First-principles data

1. Hf3ZrSb2As2 in #187: PET-MAD-S 1.6 (machine-learned potential) polycrystalline shear modulus in the Voigt-Reuss-Hill approximation 60.62 GPa, isotropic Young's modulus in the Voigt–Reuss–Hill (VRH) scheme 153.6 GPa, highest phonon frequency at q = 0 for the cell used in the calculation 261.1 cm-1, total-energy difference E − E(ordered P3m1) 0.220 meV per atom, ν_H 0.267, longitudinal sound velocity v_l (polycrystalline) 4.435 km s⁻¹
2. Ba2PBr in R-3m: DFT-PBEsol polycrystalline shear modulus in the Voigt-Reuss-Hill approximation 16.61 GPa, isotropic Young's modulus in the Voigt–Reuss–Hill (VRH) scheme 42.09 GPa, C11 56.54 GPa, C12 18.27 GPa, C13 20.88 GPa
3. SrAuIn2Ge in #107: PET-OMAD-S (machine-learned potential) polycrystalline shear modulus in the Voigt-Reuss-Hill approximation 23.47 GPa, isotropic Young's modulus in the Voigt–Reuss–Hill (VRH) scheme 62.11 GPa, C11 81.08 GPa, C12 42.96 GPa, C13 44.54 GPa, C33 104.2 GPa
4. CaZnBiSb in #139, on the lattice of SrZnBiSb: PET-OMat-S (machine-learned potential) polycrystalline shear modulus in the Voigt-Reuss-Hill approximation 8.11 GPa, isotropic Young's modulus in the Voigt–Reuss–Hill (VRH) scheme 21.18 GPa, C11 51.32 GPa, C12 29.94 GPa, C13 11.60 GPa, C33 11.66 GPa
5. Mg2HgSSe2 in #36: DFT (LDA) polycrystalline shear modulus in the Voigt-Reuss-Hill approximation 11.88 GPa, isotropic Young's modulus in the Voigt–Reuss–Hill (VRH) scheme 33.33 GPa, ν_H 0.403, longitudinal sound velocity v_l (polycrystalline) 3.871 km s⁻¹, transverse sound velocity v_t of the polycrystalline aggregate 1.563 km s⁻¹
6. gallium vanadate (GaVO4) in #65: PET-OMat-S (machine-learned potential) polycrystalline shear modulus in the Voigt-Reuss-Hill approximation 100.2 GPa, isotropic Young's modulus in the Voigt–Reuss–Hill (VRH) scheme 251.9 GPa, ν_H 0.258, longitudinal sound velocity v_l (polycrystalline) 7.876 km s⁻¹, transverse sound velocity v_t of the polycrystalline aggregate 4.499 km s⁻¹, Debye temperature Θ_D from the average sound velocity 683.4 K
7. Y3Au in #63: MACE-MPA-0 (machine-learned potential) polycrystalline shear modulus in the Voigt-Reuss-Hill approximation 16.22 GPa, isotropic Young's modulus in the Voigt–Reuss–Hill (VRH) scheme 43.54 GPa, ν_H 0.342, longitudinal sound velocity v_l (polycrystalline) 3.163 km s⁻¹, transverse sound velocity v_t of the polycrystalline aggregate 1.548 km s⁻¹, Debye temperature Θ_D from the average sound velocity 169.6 K
8. LiN3 in R-3m: MACE-MPA-0 (machine-learned potential) (remark: doubtful: the cell is unstable against strain in DFT) polycrystalline shear modulus in the Voigt-Reuss-Hill approximation 18.26 GPa, isotropic Young's modulus in the Voigt–Reuss–Hill (VRH) scheme 46.51 GPa, C11 60.46 GPa, C12 18.68 GPa, C13 13.07 GPa, C33 104.0 GPa